Simulation summary

Cu3Au-type Pd3Sn, point defect Cr_Sn, 1-in-8 replacement by MS1 → total spin moment per cell 3.924 μB, maximum site-projected spin moment 3.347 μB
ZnN6 (space group P1), point defect Ni_Zn, 1-in-4 replacement by r2SCAN+rVV10 → total spin moment per cell 2 μB, maximum site-projected spin moment 1.563 μB